{"formula": "NbBr₂Cl₂", "sg": "Immm", "xc": "r²SCAN+rVV10", "theoretical density [g/cm3]": 4.03, "energy relative to competing phases [meV/atom]": -9, "crystal binding energy relative to isolated atoms [eV/atom]": 3.79}
{"formula": "PbHgNa₂ (001)", "sg": "Cmcm", "xc": "r²SCAN+rVV10", "surface energy γ [J m-2]": 0.46}